First-principles data

CCHCHCC adsorbed on Si-terminated Mo5Si3(110) / rev-vdW-DF2 / nearest surface Mo distance from adsorbate C: 2.03 Å / nearest surface Si distance from adsorbate C: 1.93 Å / longest C-C bond length in the adsorbate: 1.41 Å / length of the longest C-H bond within the adsorbed species: 1.10 Å